Simulation summary

Q: What does HSE give for an O vacancy with added NH near the a-HfO2/a-InGa3Zn2O8 interface (0.7 Å into the amorphous InGa3Zn2O8 from interface 1) (remark: one site in one model; the glass itself may hold the carrier; the passivant doesn't stay bonded at the defect; the defect moves or rebonds away from this site; includes a wider rearrangement of the stack; this method missed its lab check)?
A: The thermodynamic charge-state transition energy (+6/+5) measured from the valence band top of amorphous InGa3Zn2O8 is 2.14 eV.

Task: estimate the HISS result for C_O with added H near the a-Al2O3/a-InGa3Zn2O8 interface (1.8 Å into the amorphous InGa3Zn2O8 from interface 1) (remark: one site in one model; one charge is only metastable; the glass itself may hold the carrier; the passivant doesn't stay bonded at the defect; includes a wider rearrangement of the stack; an unsure charge correction; the same calculation in HSE06 missed its lab check).
Answer: thermodynamic charge-state transition energy (+7/+5) measured from the valence band top of amorphous InGa3Zn2O8 4.34 eV